First-principles data

We ran PBEsol+SOC on CrScO4 [I41/amd] and found that its density of states within about 0.4 eV of the Fermi energy is 0.407 states/eV per atom, its maximum site-projected spin moment is 0.878 Bohr magnetons and its largest absolute orbital contribution to an atom's magnetic moment is 0.014 Bohr magnetons.
When Sn2In6AgAu7 [Pmm2] is calculated with GAM, the density of states within about 0.4 eV of the Fermi energy is 0.327 states/eV per atom.
When a neutral aluminum-site vacancy (VAl) in AlRh2Ta [I4/mmm] (32-atom cell) is calculated with WC, the density of states within about 0.4 eV of the Fermi energy is 0.426 states/eV per atom.
We ran r2SCAN on a neutral B interstitial in Sc4CN [C2/m] (36-atom cell) and found that its density of states within about 0.4 eV of the Fermi energy is 0.553 states/eV per atom.
We ran HSE06 on Sb substituting for As in BaNbNiAs2 [I-4m2] (1 in 10) and found that its density of states within about 0.4 eV of the Fermi energy is 0.502 states/eV per atom.
We ran rVV10 on NbMo2VSe8 [P-6m2] and found that its density of states within about 0.4 eV of the Fermi energy is 0.360 states/eV per atom, its spin polarisation near the Fermi level is -12.09 % and its maximum site-projected spin moment is 0.934 Bohr magnetons.
When neutral interstitial scandium (Sc_i) in HfSc3Mg2 [P4/mmm] (24-atom cell) is calculated with r2SCAN, the density of states within about 0.4 eV of the Fermi energy is 1.022 states/eV per atom.
We ran OFR2 on nickel incorporated on the iridium sublattice (NiIr) in Ir2Ta2La [I4/mmm] (10% Ni) and found that its density of states within about 0.4 eV of the Fermi energy is 0.668 states/eV per atom.
When zirconium incorporated on the vanadium sublattice (Zr_V) in A15 IrV3 [Pm-3n] (1 in 24) is calculated with r²SCAN+SOC, the density of states within about 0.4 eV of the Fermi energy is 0.721 states/eV per atom.
When indium incorporated on the gold sublattice (InAu) in Ag3AuSc2 [P4mm] (1 in 4) is calculated with LDA, the density of states within about 0.4 eV of the Fermi energy is 0.366 states/eV per atom.
When Ni substituting for Co in MgTaRuCo [F-43m] (1 in 8) is calculated with HSE06, the density of states within about 0.4 eV of the Fermi energy is 0.223 states/eV per atom.
We ran TM on carbon incorporated on the nitrogen sublattice (CN) (site 2 of 5) in Ti5Zr3N8 [F222] (1 in 16) and found that its density of states within about 0.4 eV of the Fermi energy is 0.413 states/eV per atom.
When nickel incorporated on the rhodium sublattice (NiRh) in C15 Rh2Lu [Fd-3m] (1 in 16) is calculated with r²SCAN+rVV10, the density of states within about 0.4 eV of the Fermi energy is 0.682 states/eV per atom.
We ran HSE06 on germanium incorporated on the aluminum sublattice (GeAl) in AlIn2 [C2/c] (1 in 8) and found that its density of states within about 0.4 eV of the Fermi energy is 0.374 states/eV per atom.
We ran HSE06 on a neutral Al-on-Ti antisite (next to 2 Al and 10 Ti) in Ti7Al [Fm-3m] (32-atom cell) and found that its density of states within about 0.4 eV of the Fermi energy is 0.962 states/eV per atom.
When β-Mn-type Al2Mo3C is calculated with LDA, the density of states within about 0.4 eV of the Fermi energy is 0.669 states/eV per atom.